Computed values

Compound; System; Theory; Remark; E − 0.375 E(perovskite CaTiO3) − 0.625 E(perovskite CaSnO3) [meV per formula unit]
Sn-doped CaTiO3 perovskite (5 Sn replacing Ti per 8 f.u.); quasi-random site occupation (one cell), zero-stress geometry; HSE06 on r²SCAN+rVV10 geometries; not checked against measurements; 39.1